First-principles data

At the HSE06 level, LaIrIn<sub>3</sub> (I4mm) shows a minimum optical phonon frequency ω<sub>min</sub> at the Γ point (imaginary modes negative) of 39.25 cm-1.
At the r2SCAN level, MgZrCo (Cmcm) (remark: without LO-TO splitting) shows a highest optical phonon frequency at Γ of 279 cm-1.
At the r2SCAN level, CsTcF<sub>6</sub> (Fm-3m) shows a crystal density of 2.462 g/cm^3, a ⟨d<sub>NN</sub>⟩ of 2.017 Å and a cell parameter a of 9.762 Å.
According to AM05, Y4MgAg (P4/mmm) has a mean atomic volume of 27 Å³ per atom.
At the HSE06 level, CdIn<sub>2</sub>PbO<sub>6</sub> (R-3) shows a theoretical E<sub>g</sub> of 1.4 eV.
At the SevenNet-0+D3(BJ) (machine-learned potential) level, CsRbLiSb (P2<sub>1</sub>/m) (remark: doubtful: it relaxed to a cell whose proportions differ from the given one's by over 8%; without LO-TO splitting) shows a highest optical phonon frequency at Γ of 328 cm-1.
According to r2SCAN, Ni<sub>2</sub>CuAl<sub>3</sub> (Cmmm) (under 20 GPa pressure) (remark: without LO-TO splitting) has a highest optical phonon frequency at Γ of 414 cm-1.
At the PET-OMat-S (machine-learned potential) level, Y<sub>4</sub>ZnAl (P4/mmm) shows an E<sub>f</sub> of -0.3 eV per atom.
According to PET-MAD-S 1.6 (machine-learned potential), SrIrCuZn (R3m) has a bulk elastic modulus of 72 GPa.
According to r2SCAN, Cu<sub>3</sub>AsSe<sub>3</sub>S (R3m) has a mean atomic volume of 21 Å³ per atom.
At the r2SCAN level, Ta<sub>3</sub>AlC<sub>2</sub> MAX phase (+0.5% uniaxial strain parallel to [0001]) shows a theoretical E<sub>g</sub> of 0.0 eV.
At the r2SCAN level, Zr<sub>6</sub>InGa (Pm-3) shows a crystal density of 7.017 g/cm^3, a ⟨d<sub>NN</sub>⟩ of 2.844 Å, a cell parameter a of 5.574 Å and a mean Ga-site bond distance (CN = 12) of 3.109 Å.